DFT results

According to PBEsol ΔSCF on r²SCAN+rVV10 geometries, a C atom (in C4H10Al; bonded to 3 H and C; one of 2 alike) of reacted AlEt3 (split into C4H10Al (on O) and C2H5 (on Si)) on SiO₂ (amorphous, dried, strained and exposed Si, free OH: 1.4/nm²) (adsorbed at an areal density of 0.69/nm²) (remark: its lab check passed, but had no case like this; one small patch, and a learned potential made the glass; the surface is metastable, as it has a lower form; other products may be lower) has a core-level C 1s binding energy (from the vacuum level of the adsorbate-free surface, calibrated to one measured line) of 290.08 eV.